- Cu1 Mn3 Pb1 Pd5 [C2/m]: DFT-r2SCAN bulk modulus 132 GPa
- Al6 Mo1 Nb1 [Cmmm]: DFT-r2SCAN volume 15.3 Å³/atom
- As4 Ge5 [Pnma]: DFT-r2SCAN computed band gap 1.54 eV
- (110)-oriented Cl8 Ge1 H8 S8 Zn7 surface [P1]: DFT-r2SCAN surface energy 0.17 J/m2
- (201)-oriented Mg2 N5 Zr3 surface [C2/m]: DFT-r2SCAN surface energy 1.36 J/m2
- Al3 C1 Nb3 [Fd-3m]: DFT-r2SCAN density 6.02 g/cm³, energy above competing phases 34 meV/atom, cohesive energy 5.89 eV/atom, states at Fermi level 0.39 per eV per atom
- B6 Hf3 Sn2 Ta1 [P3m1]: DFT-r2SCAN net moment 0.00 μB/atom
- Al8 B4 C3 [R-3c]: DFT-r2SCAN volume 11.4 Å³/atom
- YBO3 [R-3c]: PBEsol, at the ground state's structure estimated depth of Ce³⁺'s 5d level below the conduction band 1.06 eV
- (10-5)-oriented Cd1 Ga3 Ge1 Y2 surface [P2_1/m]: DFT-r2SCAN surface energy 0.90 J/m2
- BaCuN [C2/c], (001) surface: DFT-r2SCAN adsorption energy of whole NH3 in r2SCAN -0.73 eV
- Na25 Nb7 O32 Zr1 [P1]: DFT-r2SCAN net moment 0.00 μB/atom
- Bi2O5 [C2/c]: DFT-HSE06 computed band gap 0.40 eV
- Al5 Co6 Mn1 [P-3m1]: DFT-r2SCAN energy of formation -0.47 eV/atom
- Sc3Hg4N2 [P-3m1]: r2SCAN+rVV10 net moment 0.00 μB/atom
- C5 N2 Ti6 [P-3m1]: r2SCAN+rVV10 energy of formation -1.00 eV/atom